Calculations on RbO2Cl (Cmcm) (+3.6% shear strain between [001] and [100]) with r²SCAN yield an average nearest-neighbour interatomic distance of 1.913 Å, a d_min(Cl–first shell) of 1.573 Å and a longest Cl bond length in the first coordination shell of 1.573 Å.

With SG4, we obtain for CaPdO3 (P6322, No. 182) (remark: doubtful) a conduction-band effective mass of 2.16 m₀.

With HSE, we obtain for CaSnS3 (R-3c, No. 167) a calculated minimum direct band gap of 1.121 eV. Experimentally, CaSnS3 (orthorhombic, Pnma) has a band gap of 1.72 eV (film).

With HSE, we obtain for ordered Sr0.25Ca0.75S (P4/mmm, No. 123) (+1.5% [110] uniaxial strain) a calculated minimum direct band gap of 3.434 eV, a strain-induced change in total energy of 1.894 meV per atom and a uniaxial stress σ (positive in tension) of 1.620 GPa.